First-principles data

According to RPBE, the Σ9 (114)[1-10] symmetric tilt grain boundary in bcc Mo (pulled along its normal at 0 K with the lateral lattice held, 36-site bicrystal 4.5 Å across at its narrowest with boundaries 14 Å apart, 520 eV cutoff) (remark: not checked against measurements; usually a few % past an instability) has a theoretical tensile strength (peak normal stress) of 24.8 GPa.
At the HSE06 on r2SCAN geometries level, an ordered alloy formed by replacing 1 out of every 16 Si atoms with Sb in Si (space group Fd3̄m) (neutral Si15Sb cell of symmetry F-43m, in tension along [111], other stresses relaxed) (remark: not checked against measurements; a rough estimate, from a coarse k-mesh; earlier instabilities weren't tested) shows an ideal strength in tension, estimated at the strain where the r2SCAN stress peaks of 17.4 GPa.
At the DFT (PBEsol) level, AlN (space group P63mc) (wurtzite structure, in tension along [10-10], other stresses relaxed) (remark: the same calculation in r2SCAN missed its lab check; the crystal gives way abruptly) shows an ideal tensile strength σ_ideal at the first Cauchy stress maximum of 36.5 GPa.
According to HSE06 on r2SCAN geometries, an ordered alloy formed by replacing 1 out of every 8 Ga atoms with Zn in GaAs (space group F4̄3m) (neutral Ga7ZnAs8 cell of symmetry F-43m, in tension along [111], other stresses relaxed) (remark: not checked against measurements; a rough estimate, from a coarse k-mesh; earlier instabilities weren't tested) has an ideal strength in tension, estimated at the strain where the r2SCAN stress peaks of 13.3 GPa.
At the DFT (PBEsol) level, Cu (space group Fm3̄m) (under a constant hydrostatic tension of 2 GPa, in tension along [100], other stresses relaxed, stress and strain counted from the hydrostatic state) (remark: not checked against measurements; in r2SCAN an instability sets in before the peak) shows an ideal tensile strength σ_ideal at the first Cauchy stress maximum of 27.3 GPa and an engineering tensile strain at peak stress of 37.5 %.